{"compound": "4H-SiC", "system": "nitrogen–vacancy defect pair (N_C–V_Si), 4H polytype, charge 0, spin 3/2, on the hexagonal site of C and the quasi-cubic site of Si, about Cs symmetry, nucleus: Si with 4 C at 1.84 to 1.89 Å, 1.84 Å from the atom with the most spin, mean of 3 alike", "method": "PBEsol on HSE06 geometries", "remark": "a state with opposed spins is lower; not HSE06's ground state; the isotropic part lacks core polarization", "isotropic ²⁹Si hyperfine coupling a [MHz]": 8.23, "axial ²⁹Si hyperfine coupling b (A∥ = a + 2b) [MHz]": 0.05}
{"compound": "c-Si", "system": "carbon–cobalt defect pair (C_Si–Co_i), charge 0, spin 1/2, about C2v symmetry, nucleus: Si with 4 Si at 2.36 to 2.44 Å, 4.7 Å from the atom with the most spin, mean of 2 alike", "method": "r²SCAN on HSE06 geometries", "remark": "the isotropic part lacks core polarization", "isotropic ²⁹Si hyperfine coupling a [MHz]": 8.97, "axial ²⁹Si hyperfine coupling b (A∥ = a + 2b) [MHz]": -0.04}
{"compound": "beta-Si3N4", "space_group": "P63/m", "system": "interstitial O, charge +1, spin 1/2, about C1 symmetry, nucleus: Si with 4 N at 1.69 to 1.80 Å, 1.8 Å from the atom with the most spin, the higher in isotropic coupling's size of 2 such", "method": "HSE06 hybrid DFT", "remark": "the isotropic part lacks core polarization", "isotropic ²⁹Si hyperfine coupling a [MHz]": 18.8, "axial ²⁹Si hyperfine coupling b (A∥ = a + 2b) [MHz]": -0.20}
{"compound": "quartz (SiO2)", "space_group": "P3221, trigonal", "system": "arsenic–arsenic defect pair (As_Si–As_Si), charge +1, spin 1/2, about C1 symmetry, nucleus: Si with 4 O at 1.61 to 1.64 Å, 3.19 Å from the atom with the most spin", "method": "DD-PBE0 on HSE06 geometries", "remark": "this charge is never the stable one; the isotropic part lacks core polarization", "isotropic ²⁹Si hyperfine coupling a [MHz]": -27.7, "axial ²⁹Si hyperfine coupling b (A∥ = a + 2b) [MHz]": -2.13}
{"compound": "zinc-blende SiGe", "space_group": "F-43m, cubic", "system": "silicon interstitial, an ordered alloy, charge +1, spin 1/2, about C1 symmetry, nucleus: Si with 4 Ge at 2.38 to 2.40 Å, 3.47 Å from the atom with the most spin", "method": "HSE06 hybrid DFT", "remark": "this charge is never the stable one; sensitive to the k-mesh; the isotropic part lacks core polarization", "isotropic ²⁹Si hyperfine coupling a [MHz]": -19.0, "axial ²⁹Si hyperfine coupling b (A∥ = a + 2b) [MHz]": -0.80}